DFT results

| compound | case | functional | result |
|---|---|---|---|
| cubic diamond (C) | Li at a substitutional site | DFT-HSE06 | nearest-neighbor Li-C distance (charge state -2) 1.69 Å; Li off-site displacement, q = -2 0.13 Å; nearest-neighbor Li-C distance (charge state -3) 1.71 Å; Li off-site displacement, q = -3 0.01 Å |
| 4H-CSi | Li substitutional on C, lattice site of multiplicity 2 and Wyckoff letter a, bonded to 4 Si, bond lengths averaging 1.89 Å | DFT-r2SCAN | nearest-neighbor Li-C distance (charge state -1) 2.01 Å; Li off-site displacement, q = -1 1.48 Å |